- Ti2VSi2 [P4/mbm]: PBEsol E_f -0.77 eV/atom
- GaAl₂P₂N [Imm2, No. 44]: HSE06 E_f -0.58 eV/atom
- AlIn2B2As5 [Cm]: PET-MAD-S 1.6 (machine-learned potential) E_f -0.11 eV/atom
- MgZnY [P6̄2m, No. 189]: HSE06 E_f -0.12 eV/atom
- HgSc₂SeTe₃ [P1, No. 1]: r2SCAN E_f -0.97 eV/atom
- La₅YAu₄Hg₂ [I4mm, No. 107]: HSE06 E_f -0.73 eV/atom
- In₄AlP₅ [Imm2, No. 44]: r2SCAN E_f -0.44 eV/atom
- YAgAu₂ [I4/mmm, No. 139]: r2SCAN+SOC (remark: doubtful: it includes the strain energy of another functional's geometry) E_f -0.65 eV/atom
- Hf₂W₃CN₄ [P3m1, No. 156]: r2SCAN E_f -0.79 eV/atom
- Ca3SeTe2 [Immm]: LDA E_f -1.83 eV/atom
- CuAg₃Ge₂Se₂Te₄ [P1, No. 1]: PET-OMat-S (machine-learned potential) E_f -0.12 eV/atom
- Pt₂P₃N [P2₁, No. 4]: WC (remark: doubtful: it includes the strain energy of another functional's geometry) E_f -0.48 eV/atom
- In₄AlSb₅ [I4̄m2, No. 119]: LDA E_f -0.09 eV/atom
- NaZnCl₃ [R3̄, No. 148]: r2SCAN E_f -1.63 eV/atom
- TiNb₂Ru₃ [P4/mmm, No. 123]: r2SCAN E_f -0.44 eV/atom
- Sc₃PdAl₃Si₂ [P6̄2m, No. 189]: r2SCAN E_f -0.85 eV/atom
- K3Ag2AuF6 [C2/m]: r2SCAN+D3(BJ)-ATM E_f -1.95 eV/atom
- Pt₄Sb [I4/m, No. 87]: r2SCAN E_f -0.08 eV/atom
- Ca₂MgCo₂ [Immm, No. 71]: HSE06 (remark: doubtful: the run may have ended in a false, metastable or unconverged electronic or spin state) E_f 0.10 eV/atom
- SrZrN2 [R-3m]: PET-OMAD-S (machine-learned potential) E_f -1.50 eV/atom
- Sc₃GeS₂ [P3̄m1, No. 164]: LDA (remark: doubtful: it includes the strain energy of another functional's geometry) E_f -1.70 eV/atom
- Pd₅AgSe [P4/mmm, No. 123]: optB88-vdW E_f -0.08 eV/atom
- MgCdS₂ [I4₁/amd, No. 141]: LDA E_f -1.08 eV/atom
- Sc₂Si [P6₃/mmc, No. 194]: r2SCAN-L E_f -0.53 eV/atom
- K₃TaS₂Se₂ [Fmm2, No. 42]: r2SCAN E_f -1.41 eV/atom
- Na₂AuCuTe₂ [P6̄m2, No. 187]: HSE06 (remark: doubtful: it includes the strain energy of another functional's geometry) E_f -0.62 eV/atom
- Hf6Se5S [P-62m]: LAK (remark: doubtful: it includes the strain energy of another functional's geometry) E_f -1.05 eV/atom
- Hf₂PbGeO₈ [Cmm2, No. 35]: PBEsol E_f -2.34 eV/atom
- Sb₃AsO₄F₄ [P1, No. 1]: r2SCAN+D3(BJ)-ATM E_f -1.85 eV/atom
- Hf3NiIr2Cu3Al3 [Imm2]: HSE06 E_f -0.67 eV/atom
- Sc₂InAlN₄ [Pm, No. 6]: r2SCAN E_f -1.34 eV/atom
- RuPdAl₂ [Fm3̄m, No. 225]: r2SCAN E_f -0.85 eV/atom